r²SCAN predicts that CSi4 [Cm, no. 8] has a shortest bond length from C to its first coordination sphere of 1.884 Å and a distance from C to its farthest first-shell neighbor of 2.113 Å. PBEsol predicts that CO4Si [P2, no. 3] has a shortest bond length from C to its first coordination sphere of 1.357 Å and a distance from C to its farthest first-shell neighbor of 1.428 Å.